formula, symmetry, system, method, remark, result
Hf6PtAl2, P-62m, "-3% biaxial strain in the (11-20) plane, other dimensions held", r2SCAN meta-GGA, -, lowest ω_opt(Γ) (< 0 if imaginary) 85.53 cm⁻¹
AgZnVO₄, I-4, +0.8% biaxial strain in the (100) plane, SevenNet-0 (machine-learned potential), -, lowest ω_opt(Γ) (< 0 if imaginary) 51.15 cm⁻¹
Na₄H₂O₂BrCl, Pm, -1% uniaxial strain along [010], DFT (PBEsol), -, lowest ω_opt(Γ) (< 0 if imaginary) 63.71 cm⁻¹
Y₃Ni₂Au, P4/mmm, -, DFT (PBEsol), -, lowest ω_opt(Γ) (< 0 if imaginary) 51.65 cm⁻¹
scheelite-type scandium vanadate, I4₁/a, -, r2SCAN meta-GGA, -, "lowest ω_opt(Γ) (< 0 if imaginary) 184.6 cm⁻¹; lattice thermal conductivity (κxx + κyy + κzz)/3 at 300 K 5.357 W/(m·K); κL (⊥ c, 300 K) 5.994 W/(m·K); lattice contribution to the c-axis thermal conductivity at 300 K 4.082 W/(m·K); average κL at 300 K (isotopically pure) 5.359 W/(m·K)"
ScAlCO, P6₃mc, -, r2SCAN meta-GGA, -, "lowest ω_opt(Γ) (< 0 if imaginary) 128.0 cm⁻¹; lattice thermal conductivity (κxx + κyy + κzz)/3 at 300 K 26.95 W/(m·K); κL (⊥ c, 300 K) 28.44 W/(m·K); lattice contribution to the c-axis thermal conductivity at 300 K 23.95 W/(m·K); average κL at 300 K (isotopically pure) 26.97 W/(m·K)"
RhNiSb, P4/nmm, -, DFT (PBEsol), -, lowest ω_opt(Γ) (< 0 if imaginary) 79.53 cm⁻¹; phonon contribution to the basal-plane electrical resistivity at 300 K 12.53 micro-ohm cm; c-axis electron-phonon resistivity at 300 K 16.36 micro-ohm cm; electron-phonon coupling constant λ 0.111; electron mean free path at 300 K 23.32 nm
CaLaYZn, I4/mmm, -, PET-OMat-S (machine-learned potential), -, lowest ω_opt(Γ) (< 0 if imaginary) 57.72 cm⁻¹
Zn₂LaAs₂, P-3m1, -, DFT (PBEsol), -, lowest ω_opt(Γ) (< 0 if imaginary) 75.81 cm⁻¹; phonon contribution to the basal-plane electrical resistivity at 300 K 30.66 micro-ohm cm; c-axis electron-phonon resistivity at 300 K 243.3 micro-ohm cm; electron-phonon coupling constant λ 0.494; electron mean free path at 300 K 4.463 nm
Sc₃SnTe₂, Immm, -, HSE06 hybrid DFT, -, lowest ω_opt(Γ) (< 0 if imaginary) 62.28 cm⁻¹
Li3NbS3Te, R3m, -2% biaxial strain in the (0001) plane, DFT (PBEsol), -, lowest ω_opt(Γ) (< 0 if imaginary) 55.74 cm⁻¹; ε∞ (isotropic average) 3.677; isotropically averaged refractive index n(λ → ∞) 1.918; optical anisotropy Δn (ne − no) 0.114
ordered Ga₀.₂Al₀.₈P, I-4, "+1% biaxial strain in the (110) plane, other dimensions held", r2SCAN meta-GGA, -, lowest ω_opt(Γ) (< 0 if imaginary) 142.5 cm⁻¹; ε∞ (isotropic average) 7.740; isotropically averaged refractive index n(λ → ∞) 2.782
ZnNbPt₂, P4/mmm, -, DFT-LDA, -, lowest ω_opt(Γ) (< 0 if imaginary) 93.05 cm⁻¹
Hf₂TiSe₄S₂, C2/m, -, rVV10, "doubtful: differences from other cells or methods may come from unequal k-meshes, smearings or other settings", lowest ω_opt(Γ) (< 0 if imaginary) -80.08 cm⁻¹
MgCN2, R-3m, at 8 GPa, DFT (PBEsol), -, lowest ω_opt(Γ) (< 0 if imaginary) 283.9 cm⁻¹
Rb4MgP2, R-3m, -, HSE06 hybrid DFT, -, lowest ω_opt(Γ) (< 0 if imaginary) 38.59 cm⁻¹